{"compound": "rhombohedral SnAu₂Sb", "space_group": "R3̄m", "method": "BEEF-vdW", "formation energy [eV/atom]": -0.06}
{"compound": "monoclinic Cd₂SrK₂S₄", "space_group": "C2/m", "method": "SG4", "formation energy [eV/atom]": -1.10}
{"compound": "tetragonal CuNi₂Zr", "space_group": "I4̄m2", "method": "r2SCAN", "formation energy [eV/atom]": -0.30}
{"compound": "tetragonal Zn₂Pd₂La₄BC", "space_group": "I4/mmm", "method": "TM", "formation energy [eV/atom]": -0.21}